Task: estimate the DFT-PBEsol result for Yb₆O₆Se₂S in P-31m, No. 162.
Answer: electron effective mass 0.49 electron masses

Q: What does SevenNet-0 (machine-learned potential) give for Cu₄Sc₂Lu₂O₄Se₃S in I4mm, No. 107?
A: The highest zone-centre vibration of the computed cell is 579.7 cm⁻¹.